* HCl-adsorbed rutile GeO₂(110) (surface density 0.9 HCl nm⁻², no preadsorbed species), reaction HCl(g) → HCl(surface, split or whole), 1.07 nm² cell: HSE06//r2SCAN+rVV10 (remark: not checked against measurements; sensitive to the slab's thickness) average ΔE of reaction over the coverage range from zero to the present coverage -1.50 eV
* gaseous Mn(NH2)(CO)3, name: amidotricarbonylmanganese: CCSD(T)//ωB97X-D3(BJ) (remark: not checked against measurements; a large triples correction; a ground state's spin is unsure) adiabatic ionization potential 7.30 eV
* zinc-blende ZnS (space group F-43m), S on Zn's site, net spin 0 μB at charge 0 and 1 μB at charge -1: DD-r2SCAN (remark: a lower electronic state was found; such values missed their lab check) Franck–Condon energy EFC in final charge state 0, from the ground-state geometry of initial charge state -1 0.95 eV, Franck–Condon energy EFC in final charge state -1, from the ground-state geometry of initial charge state 0 1.30 eV
* pristine Rh(111), C atom (bonded to H, 2 C and Ru; one of 4 alike) of intact adsorbed Ru(EtCp)2, coverage 1.01 per nm²: r2SCAN ΔSCF on r2SCAN+rVV10 geometries (remark: not checked against measurements; partly dissociated, with a bond stretched by over 18%) core-level C 1s binding-energy shift (relative to C bonded to H, 2 C and Ru in gaseous Ru(EtCp)2, a mean over 4 such atoms, after adding the adsorbate-free surface's work function) -0.01 eV, initial-state part of the C 1s shift (relative to C bonded to H, 2 C and Ru in gaseous Ru(EtCp)2, a mean over 4 such atoms, after adding the adsorbate-free surface's work function) 2.13 eV, final-state (screening) part of the C 1s shift (relative to C bonded to H, 2 C and Ru in gaseous Ru(EtCp)2, a mean over 4 such atoms, after adding the adsorbate-free surface's work function) -2.14 eV
* gas-phase protolysis SiH(N(CH3)2)3 + HI → SiHI(N(CH3)2)2 + HN(CH3)2: ωB97X-D3(BJ) reaction entropy change ΔS at 298 K and a pressure of 1 bar 36.5 J/(mol K), zero-point energy difference (products minus reactants) 15.2 kJ/mol
* bilayer of GaSe-type GaInS2 (S-In-Ga-S from the bottom) on SnS2 midway between AbC AbbA and AbC BccB stacking, sites lettered from the bottom, anions in capitals, strained to a common lattice: DFT (LDA) (remark: not checked against measurements) energy relative to AbC AbbA stacking 16.57 meV per unit cell, distance from the top atomic plane of the lower layer to the bottom atomic plane of the upper layer 2.983 Å, change in electrostatic potential from the bottom vacuum to the top vacuum 416.7 mV
* an O vacancy near the interface of amorphous La2O3 on amorphous SiO2, 6.1 Å into the amorphous La2O3 from interface 1, total charge +2, reaction: H in the O vacancy + H on a nearby anion → the vacancy + H2: r2SCAN + transition-state theory with a kT/h prefactor (remark: one path at one site in one model; not checked against measurements) common logarithm of the forward rate coefficient in s⁻¹, with zero-point correction, at 125 °C -0.5, common logarithm of the forward rate coefficient in s⁻¹, with zero-point correction, at 400 °C 5.2
* diamond cubic Si (space group Fd-3m), Sn on Si's site next to interstitial Cu, charge 0, spin 1/2, about C2v symmetry, nucleus: Si with 4 Si at 2.36 to 2.38 Å and 1 Cu at 2.77 Å, 2.77 Å from the atom with the most spin: DFT-HSE06 (remark: probably depends on the cell's size; the isotropic part lacks core polarization) ²⁹Si A-tensor principal component of least magnitude -27.5 MHz, intermediate-magnitude principal value of the ²⁹Si hyperfine tensor -28.0 MHz, ²⁹Si A-tensor eigenvalue of greatest magnitude -28.8 MHz
* an O vacancy with added 2 H near the interface of amorphous Al2O3 on monolayer MoS2, 1.5 Å into the amorphous Al2O3 from interface 1: r2SCAN+rVV10 (remark: one site in one model; includes a wider rearrangement of the stack; a lower structure may be missing; not checked against measurements) binding energy (positive if bound) relative to 2 separate atoms of interstitial H 6.5 Å into the amorphous Al2O3 (Fermi level at the CBM of monolayer MoS2) 0.36 eV
* bare In0.5Ga0.5As(110), surface As atom (bonded to 2 Ga and In, and to F of the adsorbate; 0.7 Å below the adsorbate-free surface's top heavy atom) beside reacted SF6 (split into F3S (with no bond to the surface), F (on In), F (on As) and F (on Ga)), coverage 0.69 per nm²: r2SCAN ΔSCF on r2SCAN+rVV10 geometries (remark: its lab check passed, but had no case like this; the alloy is an ordered stand-in; its calibration, in a metal, may not carry over; other products may be lower) As 3d5/2 binding energy (referenced to the vacuum level of the adsorbate-free surface, calibrated to one measured line) 46.84 eV
* Hf monomer on the bare TiN(111) surface with Ti termination: RPBE (remark: the same calculation in r2SCAN+rVV10 missed its lab check on metal adatoms; the program warned about an electronic state; the slab's magnetism may be an artefact) adatom binding energy relative to the free atom (negative = bound) -4.790 eV
* O vacancy near the interface of SiO₂ on a Si₀.₅Ge₀.₅(001) layer strained to the Si lattice, 5.7 Å into the amorphous SiO2 from interface 1, total charge 0, reaction: Si-Si + HF → Si-F + H-Si: r2SCAN+rVV10 (remark: one path at one site in one model; not checked against measurements) reverse reaction barrier 3.73 eV